Calculated properties

Crystal	Space group	Case	Functional	DOS within ~0.2 eV of E_F [states/eV per atom]
ZrMoN2	P-6m2	(11-20) surface, 4.5 Å thick	PBE	0.593
LaAu2Sn	Fm-3m	(110) surface, 7.7 Å film	PBE	0.523